Simulation summary

[r2SCAN on r2SCAN+rVV10 geometries] hydroxylated wurtzite ZnO(0001) with a bridging OH density of 5.6 × 10¹⁴ cm⁻², intact adsorbed CO2, adsorbed at an areal density of 0.92/nm² (remark: the slab has an unscreened polarization field; a bond of the surface opens): vacuum level with the adsorbate relative to that of the adsorbate-free surface = 1.45 eV
[r2SCAN on r2SCAN+rVV10 geometries] hydroxylated bixbyite Y2O3(111), with 3.1 bridging OH per nm², adsorbed product of the step O-H* + SiH3(NiPr2) → O-SiH3* + HNiPr2, coverage 0.52 per nm² (remark: the product may have lower forms): vacuum level with the adsorbate relative to that of the adsorbate-free surface = 0.23 eV